Calculated properties

| formula | case | method | remark | result |
|---|---|---|---|---|
| amorphous oxide of In and Zn in the atomic ratio 5:1 | Zn atom (bonded to 5 O; to 4 O without the defect; 2.72 Å from the defect) at an O vacancy holding two H (charge 0; as two H on metals; the missing O was bonded to 2 In and 1 Zn; nearest metals Zn at 2.0 Å, In at 2.2 Å, In at 2.5 Å, Zn at 2.7 Å and In at 3.5 Å) | LAK on r2SCAN geometries | such values missed their lab check; a learned potential made the glass; includes a lasting rearrangement of the glass | ⁶⁷Zn quadrupole coupling constant (C_Q) -17.5 MHz |
| amorphous mixed oxide of indium, gallium and zinc in the atomic proportions 1:1:4 | Zn atom (bonded to 4 O at 1.92 to 1.99 Å), quenched, defect-free, sample ID 6 | HSE06 on r2SCAN geometries | such values missed their lab check; a learned potential made the glass | ⁶⁷Zn quadrupole coupling constant (C_Q) 14.5 MHz |
| amorphous mixed oxide of indium, gallium and zinc in the atomic proportions 2:1:3 | Zn atom (bonded to 4 O at 1.92 to 1.98 Å), quenched, defect-free, sample ID 4 | HSE06 on r2SCAN geometries | such values missed their lab check; a learned potential made the glass | ⁶⁷Zn quadrupole coupling constant (C_Q) -19.6 MHz |
| amorphous In-Ga-Zn oxide (In:Ga:Zn = 1:3:6) | Zn atom (bonded to 4 O; 3.64 Å from the defect) at interstitial H (charge -1; as H on metal; nearest metals Zn at 1.7 Å, Ga at 1.9 Å, Zn at 2.1 Å, Ga at 2.4 Å and Zn at 2.9 Å) | r²SCAN | such values missed their lab check; a learned potential made the glass; usually not the lowest form at this charge | ⁶⁷Zn quadrupole coupling constant (C_Q) 29.0 MHz; EFG asymmetry parameter η 0.73 |
| amorphous oxide of Ga and Zn in the atomic ratio 1:1 | Zn atom (bonded to 4 O; 3.42 Å from the defect) at interstitial H (charge -1; as H on metal; nearest metals Ga at 1.5 Å, Zn at 2.8 Å, Zn at 2.9 Å, Ga at 3.1 Å and Ga at 3.2 Å) | r²SCAN | such values missed their lab check; a learned potential made the glass; usually not the lowest form at this charge; the sign means little, as η is near 1 | ⁶⁷Zn quadrupole coupling constant (C_Q) 13.8 MHz; EFG asymmetry parameter η 0.99 |
| amorphous In-Zn oxide (In:Zn = 1:1) | Zn atom (bonded to 4 O at 1.99 to 2.06 Å), defect-free, quenched sample 6 | HSE06 on r2SCAN geometries | such values missed their lab check; a learned potential made the glass | ⁶⁷Zn quadrupole coupling constant (C_Q) 34.5 MHz |
| amorphous Ga-Zn oxide (Ga:Zn = 1:5) | Zn atom (bonded to 4 O; 2.55 Å from the defect) at an O vacancy (charge +2; the missing O was bonded to 4 Zn; nearest metals Zn at 2.1 Å, Zn at 2.4 Å, Zn at 2.6 Å, Zn at 3.0 Å and Ga at 3.2 Å) | r²SCAN | such values missed their lab check; a learned potential made the glass; includes a lasting rearrangement of the glass; the sign means little, as η is near 1 | ⁶⁷Zn quadrupole coupling constant (C_Q) 37.4 MHz; EFG asymmetry parameter η 0.91 |
| amorphous oxide of Ga and Zn in the atomic ratio 2:1 | Zn atom (with a share of the trapped electrons; neighbours O at 1.97, 2.09 and 2.22 Å; nearest metal Zn at 2.39 Å; 3.76 Å from the defect) at interstitial H (charge -1; as a hydroxyl; nearest metals Ga at 2.4 Å, Zn at 2.5 Å, Zn at 3.1 Å, Ga at 3.1 Å and Zn at 3.2 Å) | r²SCAN | such values missed their lab check; a learned potential made the glass; it may ionize in a larger cell; metals trap two of the electrons | ⁶⁷Zn quadrupole coupling constant (C_Q) 21.8 MHz; EFG asymmetry parameter η 0.72 |
| InGaZnO<sub>4</sub> in the amorphous phase | Zn atom (neighbours O at 1.95, 1.96, 2.04 and 2.10 Å; nearest metal Zn at 2.89 Å; 2.23 Å from the defect) at an O vacancy (charge +2; the missing O was bonded to 1 In, 1 Ga and 2 Zn; nearest metals Zn at 2.2 Å, Zn at 2.4 Å, Ga at 2.5 Å, In at 2.6 Å and Ga at 3.5 Å) | HSE06 on r2SCAN geometries | such values missed their lab check; a learned potential made the glass | ⁶⁷Zn quadrupole coupling constant (C_Q) 29.7 MHz; EFG asymmetry parameter η 0.83 |
| amorphous mixed oxide of indium, gallium and zinc in the atomic proportions 5:1:6 | Zn atom (bonded to 4 O; 3.30 Å from the defect) at an O vacancy (charge 0; the missing O was bonded to 2 In and 1 Ga; nearest metals In at 1.6 Å, Ga at 1.7 Å, In at 2.4 Å, Zn at 3.3 Å and In at 3.6 Å) | r²SCAN | such values missed their lab check; a learned potential made the glass; it may ionize in a larger cell | ⁶⁷Zn quadrupole coupling constant (C_Q) 31.2 MHz; EFG asymmetry parameter η 0.22 |
| amorphous oxide of In and Zn in the atomic ratio 1:5 | Zn atom (bonded to 4 O; 3.66 Å from the defect) at interstitial H (charge -1; as H on metal; nearest metals Zn at 1.6 Å, In at 1.9 Å, Zn at 2.2 Å, Zn at 3.1 Å and In at 3.2 Å) | LAK on r2SCAN geometries | such values missed their lab check; a learned potential made the glass; usually not the lowest form at this charge; includes a lasting rearrangement of the glass | ⁶⁷Zn quadrupole coupling constant (C_Q) 25.4 MHz |
| amorphous oxide of Ga and Zn in the atomic ratio 1:2 | Zn atom (bonded to 4 O at 1.90 to 2.06 Å), quenched, defect-free, sample ID 5 | r²SCAN | such values missed their lab check; a learned potential made the glass | ⁶⁷Zn quadrupole coupling constant (C_Q) 17.2 MHz; EFG asymmetry parameter η 0.63 |
| amorphous In-Ga-Zn oxide (In:Ga:Zn = 2:3:1) | Zn atom (bonded to 4 O at 1.85 to 2.11 Å), defect-free, quenched sample 6 | r²SCAN | such values missed their lab check; a learned potential made the glass | ⁶⁷Zn quadrupole coupling constant (C_Q) 32.3 MHz; EFG asymmetry parameter η 0.56 |
| amorphous oxide of In and Zn in the atomic ratio 1:3 | Zn atom (neighbours O at 2.00, 2.02 and 2.08 Å; H at 1.62 Å; nearest metal Zn at 2.68 Å; 1.62 Å from the defect) at an O vacancy with one H 3.0 Å away (charge -1; as H on metal; the missing O was bonded to 1 In and 3 Zn; the metals nearest to the vacant site are Zn at 1.4 Å, Zn at 1.5 Å, In at 2.1 Å, Zn at 2.5 Å and Zn at 3.2 Å) | HSE06 on r2SCAN geometries | such values missed their lab check; a learned potential made the glass; it may ionize in a larger cell; metals trap two of the electrons, and in HSE06 such forms are almost never as stable as charge +1 | ⁶⁷Zn quadrupole coupling constant (C_Q) 28.7 MHz; EFG asymmetry parameter η 0.32 |
| amorphous oxide of In and Zn in the atomic ratio 1:2 | Zn atom (bonded to 3 O; to 4 O without the defect; 2.21 Å from the defect) at an O vacancy holding two H (charge +2; as one H on metal and a hydroxyl; the missing O was bonded to 1 In and 3 Zn; nearest metals Zn at 1.9 Å, Zn at 2.0 Å, In at 2.2 Å, Zn at 2.2 Å and Zn at 2.8 Å) | r²SCAN | such values missed their lab check; a learned potential made the glass | ⁶⁷Zn quadrupole coupling constant (C_Q) 56.1 MHz; EFG asymmetry parameter η 0.34 |
| amorphous mixed oxide of indium, gallium and zinc in the atomic proportions 1:4:1 | Zn atom (bonded to 4 O at 1.91 to 2.08 Å), quenched, defect-free, sample ID 7 | r²SCAN | such values missed their lab check; a learned potential made the glass | ⁶⁷Zn quadrupole coupling constant (C_Q) 49.3 MHz; EFG asymmetry parameter η 0.20 |
| amorphous mixed oxide of indium, gallium and zinc in the atomic proportions 5:1:3 | Zn atom (with a share of the trapped electrons; neighbours O at 2.02, 2.02 and 2.04 Å; nearest metal In at 2.75 Å; 1.69 Å from the defect) at an O vacancy (charge 0; the missing O was bonded to 3 In and 1 Zn; nearest metals Zn at 1.7 Å, In at 2.0 Å, In at 2.2 Å, In at 2.8 Å and Zn at 3.0 Å) | HSE06 on r2SCAN geometries | such values missed their lab check; a learned potential made the glass; it may ionize in a larger cell | ⁶⁷Zn quadrupole coupling constant (C_Q) 12.1 MHz; EFG asymmetry parameter η 0.72 |